formula; case; method; remark; A_iso(⁵⁷Fe) [MHz]; axial component T of the ⁵⁷Fe hyperfine tensor (A∥ = a_iso + 2T) [MHz]
wurtzite gallium nitride; complex of a Li interstitial defect and Fe substituting for Ga (Li_i–Fe_Ga), charge +1, spin 5/2, about Cs symmetry, nucleus: Fe with 4 N at 1.96 to 1.99 Å, part of the defect and with the most spin; DFT-HSE06; "transition-metal guests' couplings missed their lab check; the orbital term is left out, and may be large"; -15.6; 0.04